We ran r2SCAN+rVV10 on Ba2PrInSe5 in #36 and found that its electron mass in the lightest direction is 0.17 mₑ, its electron mass in the heaviest direction is 0.50 mₑ, its density-of-states mass of the electrons is 0.27 mₑ, its electrons' distance to the next band at their edge is 0.63 eV, its electrons' least distance to the next band, among the states near their edge is 0.49 eV and its distance from the electrons' edge to the other spin's is 0.00 eV. We ran r2SCAN+rVV10 on AlAsO3 in R-3 and found that its electron mass in the lightest direction is 1.18 mₑ, its electron mass in the heaviest direction is 2.79 mₑ, its electrons' distance to the next band at their edge is 1.02 eV, its electrons' least distance to the next band, among the states near their edge is 0.55 eV, its distance from the electrons' edge to the other spin's is 0.00 eV and its hole mass in the lightest direction is 0.97 mₑ. When Zr3GeO8 in #121 is calculated with r2SCAN, the electron mass in the lightest direction is 1.17 mₑ, the electron mass in the heaviest direction is 3.78 mₑ, the electrons' distance to the next band at their edge is 0.15 eV, the electrons' least distance to the next band, among the states near their edge is 0.00 eV, the distance from the electrons' edge to the other spin's is 0.00 eV and the hole mass in the lightest direction is 2.40 mₑ. When SrSbO2Cl in #63 is calculated with r2SCAN+rVV10, the electron mass in the lightest direction is 0.55 mₑ, the electron mass in the heaviest direction is 1.24 mₑ, the electrons' distance to the next band at their edge is 1.12 eV, the electrons' least distance to the next band, among the states near their edge is 0.82 eV, the distance from the electrons' edge to the other spin's is 0.00 eV and the hole mass in the lightest direction is 1.08 mₑ. When antiperovskite Ca3BiN is calculated with a calculation of effective masses (r2SCAN on HSE06's structure, without spin-orbit coupling), the electron mass in the lightest direction is 0.28 mₑ, the electron mass in the heaviest direction is 0.28 mₑ, the density-of-states mass of the electrons is 0.52 mₑ, the electrons' distance to the next band at their edge is 0.00 eV, the electrons' least distance to the next band, among the states near their edge is 0.00 eV and the distance from the electrons' edge to the other spin's is 0.00 eV. We ran r2SCAN on rocksaline MgMoN2 and found that its electron mass in the lightest direction is 0.43 mₑ, its electrons' distance to the next band at their edge is 0.00 eV, its electrons' least distance to the next band, among the states near their edge is 0.00 eV, its distance from the electrons' edge to the other spin's is 0.00 eV, its hole mass in the lightest direction is 0.34 mₑ and its hole mass in the heaviest direction is 1.11 mₑ.